rhombohedral FeTcF6 [R-3, rhombohedral] / r²SCAN / magnetic moment 0.00 μB/atom
V3Ni5Be8 [I4/mmm] / r2SCAN+rVV10 / mean atomic volume 9.5 Å³/atom
rhombohedral Tl3SbSe3 [R3m, rhombohedral] / DD-RSH-CAM with spin-orbit coupling / calculated lowest direct band-to-band transition energy minus band gap in DD-RSH-CAM 0.06 eV
monoclinic PbCr2O4 [P2/c, monoclinic] / r2SCAN+U / magnetic moment 0.00 μB/atom
tetragonal Rb2AlHF4 [P4/mmm, tetragonal] / HSE06 / calculated bandgap energy 6.57 eV
triclinic NaMn2F5 [P-1, triclinic], transition: Curie / r2SCAN fit to orders / Curie-Weiss temperature from energy mapping -74 K / spin-wave bandwidth (total-energy mapping method) 16 meV / spin-wave stiffness D from energy mapping 42 meV Å²
hexagonal Fe2Co2RhIr3 [P-6m2, hexagonal] / r²SCAN / magnetic moment 0.00 μB/atom
orthorhombic ScTeI [Pmmn, orthorhombic] / rev-vdW-DF2 / enthalpy of formation -1.25 eV per atom
tetragonal Rb2Tl2In [I4/mmm, tetragonal] / r2SCAN+rVV10 / magnetic moment 0.00 μB/atom
Eu2BrClF2 [Pmma] / r²SCAN / mass density 6.18 g/cc / E_hull (compound itself excluded from the hull) 8 meV per atom / cohesive energy Ec 4.84 eV per atom
cubic La3BeO [Pm-3m, cubic] / r²SCAN / mass density 5.91 g/cc / E_hull (compound itself excluded from the hull) 171 meV per atom / cohesive energy Ec 4.77 eV per atom / D(EF) 0.64 per eV per atom
triclinic SnSiO3(SeO4) [P1, triclinic] / r2SCANh / magnetic moment 0.00 μB/atom
trigonal CsFeCr2O8 [P-3, trigonal] / r2SCAN+U / maximum atomic magnetic moment μ_max 4.00 μB / volume magnetization μ0M 0.00 T / energetic preference for ferromagnetism over the lowest-lying alternative ordering -4 meV per magnetic atom
hexagonal CaHgTl [P6_3mc, hexagonal] / r²SCAN / enthalpy of formation -0.44 eV per atom
orthorhombic KCuH2 [Fddd, orthorhombic] / r²SCAN / magnetic moment 0.00 μB/atom
tetragonal zirconium dioxide [I4_1/acd, tetragonal] / r²SCAN / mass density 6.20 g/cc / cohesive energy Ec 7.48 eV per atom; vs experimental value: ZrO2 (phase not stated): density = 6.1 g/cm³ (ceramic, hot isostatically pressed), cohesive energy = 7.6 eV per atom